First-principles data

With optB88-vdW//rev-vdW-DF2, we obtain for *CH$_{3}$C(CH$_{3}$)CH$_{3}$ → *CH$_{3}$C(CH$_{2}$)CH$_{3}$ + *H over Ru(0001) (remark: not checked against measurements) a Δ$_{r}$E for separately adsorbed species of -0.64 eV.
With r2SCAN, we obtain for an O atom (bonded to 2 Ga and 1 Zn at 1.82 to 2.09 Å) in amorphous ternary oxide containing gallium and zinc in a mole ratio of 5 to 1 (pristine structure from quench run 2) (remark: such values missed their lab check; a learned potential made the glass) a C_Q(¹⁷O) of 5.84 MHz and a η (EFG) of 0.44.
Calculations on the band of the rock of SiH2 bonded to C and Si (mixed with the motion of the slab's own bonds; one mode per cell) at the reacting site before the step SiH2CH3* → SiH* + CH4(g) (at two bonded surface atoms (Si-SiH2CH3 and Si-H)) on otherwise H-passivated (110) surface of Si (A$_{cell}$ = 1.3 nm²) with rev-vdW-DF2 (remark: less sure, as it couples to atoms that were held) yield a band position (harmonic approximation) of 432 1/cm.
Calculations on the clean TaC(100) surface with an adsorbed Pt_4 cluster (lowest in energy among the flat-lying isomers) with r2SCAN+rVV10 yield a shortest Pt-Pt distance in the cluster of 2.63 Å, a minimum distance to surface C atoms of 1.98 Å, a Σq_Bader over the cluster atoms of -1.82 e, a net spin magnetisation of the cluster by Hirshfeld partitioning of 0.0 Bohr magnetons and a cluster adhesion energy referenced to the unrelaxed gas-phase cluster in its supported shape (positive means bound) of 15.23 eV.